Calculated properties

We ran r2SCAN-L on Ba2Pd3Ge (R-3m) and found that its enthalpy of formation is -0.57 eV per atom.
We ran r2SCAN+rVV10 on CuAlSnF7 (P4/nmm) and found that its enthalpy of formation is -2.70 eV per atom.
We ran DFT-r2SCAN on Co6Ga5Ge (Cmmm) and found that its enthalpy of formation is -0.15 eV per atom.
We ran r2SCAN+rVV10 on SbSiTe4 (P-1) and found that its enthalpy of formation is -0.09 eV per atom.
When Ti5FeSb2 (I4/mcm) is calculated with DFT-r2SCAN, the enthalpy of formation is -0.44 eV per atom.
When Ir4Ge3 (I4/mmm) is calculated with DFT-r2SCAN, the enthalpy of formation is 0.10 eV per atom.
We ran DFT-r2SCAN on TiNbSn2 (C2) and found that its enthalpy of formation is -0.25 eV per atom.
When CoFeInO4 (R3m) is calculated with r2SCAN+U, the enthalpy of formation is -1.65 eV per atom.
We ran DFT-r2SCAN on Zr2Cr3Ni (Cmcm) and found that its enthalpy of formation is -0.02 eV per atom.
When Mn2Ga6P (Cmm2) is calculated with DFT-r2SCAN, the enthalpy of formation is -0.17 eV per atom.
We ran r2SCANh on GaTi2SbO8 (P2/c) and found that its enthalpy of formation is -2.56 eV per atom.
When Mn2FeGa7N10 (P-4m2) is calculated with DFT-PBEsol, the enthalpy of formation is -0.46 eV per atom.
We ran DFT-r2SCAN on LaCu2InO5 (P1) and found that its enthalpy of formation is -1.85 eV per atom.
We ran r2SCAN+rVV10 on Cu3SnO5 (P63/mmc) and found that its enthalpy of formation is -0.88 eV per atom.
When CSb3 (P321) is calculated with r2SCAN+rVV10, the enthalpy of formation is 0.02 eV per atom.
We ran DFT-r2SCAN on NaTi(CN2)2 (R-3m) and found that its enthalpy of formation is -0.57 eV per atom.
We ran DFT-r2SCAN on PdSi3 (Cmcm) (no spin) and found that its enthalpy of formation is -0.20 eV per atom.
When Mn5AgAs2 (P4/nmm) is calculated with r2SCAN+rVV10, the enthalpy of formation is -0.25 eV per atom.
When ZrMn3Si8B48 (Pm) is calculated with DFT-r2SCAN, the enthalpy of formation is -0.08 eV per atom.
We ran r2SCAN+rVV10 on NbSbSe4 (P-6m2) and found that its enthalpy of formation is -0.45 eV per atom.
We ran DFT-r2SCAN on CaCu5-type YCo5 and found that its enthalpy of formation is -0.07 eV per atom.
We ran r2SCAN+rVV10 on CuI (cuprous iodide) (P21/m) and found that its enthalpy of formation is -0.17 eV per atom. In the lab, CuI (marshite, F-43m) shows a formation enthalpy of -67.8 kJ/mol (298 K).
When Pa2GeS (P63/mmc) is calculated with DFT-r2SCAN, the enthalpy of formation is -1.04 eV per atom.
When Co3O2(TeO3) (P-1) is calculated with r2SCAN+U+rVV10, the enthalpy of formation is -1.14 eV per atom.